{"formula": "cubic CaS(100) contacted by orthorhombic IrGe(001)", "xc": "r2SCAN+rVV10 with HSE06 band edges", "remark": "this method failed a lab check: a barrier's change between two metals on one substrate", "n-type Schottky barrier height [eV]": 1.23, "p-type Schottky barrier height [eV]": 2.16}
{"formula": "GaSb/InP, pseudomorphic on InAs₀.₀₃P₀.₉₇(110)", "xc": "HSE06+SOC", "electron barrier from the first layer into the second layer [eV]": -0.345, "hole barrier from the first layer into the second layer [eV]": 1.32, "theoretical energy gap of the first layer [eV]": 0.400, "theoretical energy gap of the second layer [eV]": 1.37}
{"formula": "Nb3N2", "sg": "R-3c", "case": "partner: GaN(10-10)", "xc": "r2SCAN+rVV10", "interfacial adhesion work with GaN(101̄0) computed using r2SCAN+rVV10 [J m⁻²]": 3.55, "adhesion-to-cohesion ratio for contact with GaN(101̄0) at the r²SCAN-rVV10 level": 0.66, "interface energy γ_int on GaN(101̄0) from r²SCAN+rVV10 [J m⁻²]": 1.24}
{"formula": "PtSSe/WSeS van der Waals heterostructure", "xc": "r2SCAN+rVV10 with HSE06 band edges", "electron barrier from the bottom layer into the top layer [eV]": 0.0880}